Calculated properties

An O atom (bonded to 1 Ga and 3 Zn at 1.92 to 2.06 Å) in non-crystalline InGaZnO4 (defect-free quenched configuration #6) was studied in r2SCAN (remark: such values missed their lab check; a learned potential made the glass), where its oxygen-17 quadrupolar coupling C_Q equals -1.01 MHz and its η (EFG) equals 0.85.
Within r2SCAN, Mg migration by the interstitial mechanism in wurtzite AlN [P63mc] (path: the lowest for long-range travel within one plane, charge +2) (remark: a rival form or path lies close; not checked against measurements) is found to have a lowest principal value of the elastic dipole difference, saddle point minus orientation-averaged ground state (positive = expansive) of -1.0 eV, a second-largest eigenvalue of the migration dipole tensor P_sad − ⟨P_gs⟩, ground state averaged over its orientations, positive sign for dilation of 1.0 eV and a largest eigenvalue of ΔP_ij = P_ij(saddle) − ⟨P_ij(ground state)⟩ averaged over orientations (positive for lattice expansion) of 5.5 eV.
An O atom (bonded to 3 Ga at 1.81 to 1.91 Å) in non-crystalline Ga2O3 (defect-free quenched configuration #1) was studied in r²SCAN with semicore states (remark: such values missed their lab check; a learned potential made the glass), where its oxygen-17 quadrupolar coupling C_Q equals 5.70 MHz.
Within r²SCAN+rVV10, the reaction Si-CH3 + NH3 → Si-NH2 + CH4 of one molecule with one Si-CH3 bond in amorphous organosilicate dielectric (SiCOH) averaging 0.33 methyl groups per silicon atom (simulated as Si30C10O55H30) (reactant complex at a single typical site: bond length 1.83 Å, Si under attack with 3 O and 1 C neighbors, departing C with 3 H and 1 Si neighbors at 108°, 112° and 113° to the bond) (remark: the glass is a bond-switching model) is found to have an interatomic distance from the attacked Si center to the leaving-group C of 1.83 Å, a d(Si–N) between the attacked atom and the N from the molecule of 3.55 Å, a N(molecule)–H(transferred) distance of 1.02 Å and an internuclear distance r from the migrating H to the leaving-group C of 4.24 Å.